Calculated properties

| compound | symmetry | system | theory | result |
|---|---|---|---|---|
| monoclinic intermetallic FeCo<sub>2</sub>Pt<sub>5</sub>Ni<sub>2</sub> | P2/m, No. 10 | (110)-oriented surface, 6.9 Å film | DFT-PBEsol | average nearest-neighbor distance ⟨d<sub>NN</sub>⟩ 2.496 Å; slab thickness between the outermost nuclei 6.028 Å; closest atom–atom distance 2.370 Å |
| orthorhombic-I ZrO<sub>2</sub> | Pbca, No. 61 | (010)-oriented surface, 5.0 Å film | hybrid DFT (HSE06) | average nearest-neighbor distance ⟨d<sub>NN</sub>⟩ 1.996 Å; slab thickness between the outermost nuclei 4.197 Å; closest atom–atom distance 1.938 Å |
| TaNiB | Cmcm | (001) surface, 9.1 Å film | DFT (r2SCAN) | average nearest-neighbor distance ⟨d<sub>NN</sub>⟩ 2.111 Å; slab thickness between the outermost nuclei 7.577 Å; closest atom–atom distance 1.768 Å |
| ThCs2I6 | P-3m1, #164 | (10-10) slab, d_slab = 7.2 Å | hybrid DFT (HSE06) | average nearest-neighbor distance ⟨d<sub>NN</sub>⟩ 3.255 Å; slab thickness between the outermost nuclei 4.848 Å; closest atom–atom distance 3.042 Å |
| HfTa4Ir5 | P4/mmm | (110) surface, 8.1 Å film | DFT (r2SCAN) | average nearest-neighbor distance ⟨d<sub>NN</sub>⟩ 2.653 Å; slab thickness between the outermost nuclei 7.174 Å; closest atom–atom distance 2.585 Å |
| monoclinic CdZn<sub>3</sub>Se<sub>2</sub>Te<sub>2</sub> | Cm, No. 8 | (010)-oriented surface, 10.5 Å film | hybrid DFT (HSE06) | average nearest-neighbor distance ⟨d<sub>NN</sub>⟩ 2.505 Å; slab thickness between the outermost nuclei 9.132 Å; closest atom–atom distance 2.379 Å |
| monoclinic Cu<sub>2</sub>SiTe<sub>3</sub> | Cc, No. 9 | (010)-oriented surface, 6.2 Å film | DFT-PBEsol | average nearest-neighbor distance ⟨d<sub>NN</sub>⟩ 2.472 Å; slab thickness between the outermost nuclei 4.857 Å; closest atom–atom distance 2.346 Å |
| tetragonal intermetallic ScHfZnIn | P4mm, No. 99 | (110)-oriented surface, 6.7 Å film | DFT (r2SCAN) | average nearest-neighbor distance ⟨d<sub>NN</sub>⟩ 2.889 Å; slab thickness between the outermost nuclei 4.826 Å; closest atom–atom distance 2.748 Å |
| orthorhombic intermetallic SrAuIn | Pnma, No. 62 | (010)-oriented surface, 9.5 Å film | DFT (r2SCAN) | average nearest-neighbor distance ⟨d<sub>NN</sub>⟩ 2.934 Å; slab thickness between the outermost nuclei 7.338 Å; closest atom–atom distance 2.776 Å |
| CuAlSeTe | Cc | (010) surface, 8.2 Å film | hybrid DFT (HSE06) | average nearest-neighbor distance ⟨d<sub>NN</sub>⟩ 2.439 Å; slab thickness between the outermost nuclei 7.021 Å; closest atom–atom distance 2.389 Å |
| rhombohedral intermetallic YNi<sub>2</sub>CuGa<sub>4</sub> | R-3m, No. 166 | (11-20)-oriented surface, 8.1 Å film | DFT (r2SCAN) | average nearest-neighbor distance ⟨d<sub>NN</sub>⟩ 2.473 Å; slab thickness between the outermost nuclei 6.443 Å; closest atom–atom distance 2.340 Å |
| monoclinic intermetallic Au<sub>7</sub>Ag<sub>5</sub> | C2/m, No. 12 | (010)-oriented surface, 13.0 Å film | DFT (r2SCAN) | average nearest-neighbor distance ⟨d<sub>NN</sub>⟩ 2.842 Å; slab thickness between the outermost nuclei 11.58 Å; closest atom–atom distance 2.801 Å |
| tetragonal strontium indium phosphide SrInP | P4/nmm, No. 129 | (100)-oriented surface, 4.3 Å film | DFT (r2SCAN) | average nearest-neighbor distance ⟨d<sub>NN</sub>⟩ 2.577 Å; slab thickness between the outermost nuclei 1.906 Å; closest atom–atom distance 2.420 Å |
| tetragonal intermetallic Y<sub>2</sub>ScRh<sub>3</sub> | P4/mmm, No. 123 | (101)-oriented surface, 9.4 Å film | DFT (r2SCAN) | average nearest-neighbor distance ⟨d<sub>NN</sub>⟩ 2.709 Å; slab thickness between the outermost nuclei 8.159 Å; closest atom–atom distance 2.563 Å |
| monoclinic scandium bismuth selenide Sc<sub>6</sub>BiSe<sub>3</sub> | P2<sub>1</sub>/m, No. 11 | (010)-oriented surface, 7.7 Å film | DFT (r2SCAN) | average nearest-neighbor distance ⟨d<sub>NN</sub>⟩ 2.728 Å; slab thickness between the outermost nuclei 6.627 Å; closest atom–atom distance 2.590 Å |
| cubic intermetallic CrRh<sub>3</sub> | Pm-3m, No. 221 | (311)-oriented surface, 5.6 Å film | DFT-PBEsol | average nearest-neighbor distance ⟨d<sub>NN</sub>⟩ 2.522 Å; slab thickness between the outermost nuclei 4.381 Å; closest atom–atom distance 2.473 Å |
| Sc4NiCu3 | P4/mmm | (110) surface, 9.0 Å film | DFT (r2SCAN) | average nearest-neighbor distance ⟨d<sub>NN</sub>⟩ 2.618 Å; slab thickness between the outermost nuclei 7.053 Å; closest atom–atom distance 2.520 Å |
| orthorhombic zinc telluride ZnTe | Pmmn, No. 59 | (010)-oriented surface, 19.8 Å film | hybrid DFT (HSE06) | average nearest-neighbor distance ⟨d<sub>NN</sub>⟩ 2.639 Å; slab thickness between the outermost nuclei 17.88 Å; closest atom–atom distance 2.602 Å |
| monoclinic Pb<sub>4</sub>S<sub>2</sub>SeTe | C2/m, No. 12 | (100)-oriented surface, 21.1 Å film | DFT (r2SCAN) | average nearest-neighbor distance ⟨d<sub>NN</sub>⟩ 2.883 Å; slab thickness between the outermost nuclei 20.99 Å; closest atom–atom distance 2.599 Å |
| orthorhombic intermetallic Ca<sub>3</sub>Pd | Pnma, No. 62 | (100)-oriented surface, 7.7 Å film | DFT (r2SCAN) | average nearest-neighbor distance ⟨d<sub>NN</sub>⟩ 3.024 Å; slab thickness between the outermost nuclei 6.082 Å; closest atom–atom distance 2.920 Å |
| magnesium cadmium sulfide MgCd<sub>2</sub>S<sub>3</sub> | - | (10-10)-cut slab, about 10 Å thick ({211} on the underlying cubic axes), with Zn for the outermost Cd | DFT-PBEsol | average nearest-neighbor distance ⟨d<sub>NN</sub>⟩ 2.412 Å; separation of the outermost nuclei along the surface normal 8.506 Å; distance from a substituted site to the nearest host atom in the film 2.228 Å |
| monoclinic Ga<sub>3</sub>Al<sub>2</sub>NP<sub>4</sub> | Cm, No. 8 | (010)-oriented surface, 3.7 Å film | hybrid DFT (HSE06) | average nearest-neighbor distance ⟨d<sub>NN</sub>⟩ 2.105 Å; slab thickness between the outermost nuclei 2.947 Å; closest atom–atom distance 1.807 Å |
| monoclinic NaAsS<sub>2</sub> | C2/c, No. 15 | (001)-oriented surface, 5.5 Å film | hybrid DFT (HSE06) | average nearest-neighbor distance ⟨d<sub>NN</sub>⟩ 2.381 Å; slab thickness between the outermost nuclei 3.066 Å; closest atom–atom distance 2.161 Å |
| tetragonal hafnium titanium nitride Hf<sub>4</sub>TiN<sub>5</sub> | I4/m, No. 87 | (100)-oriented surface, 14.1 Å film | DFT (r2SCAN) | average nearest-neighbor distance ⟨d<sub>NN</sub>⟩ 2.151 Å; slab thickness between the outermost nuclei 13.54 Å; closest atom–atom distance 2.047 Å |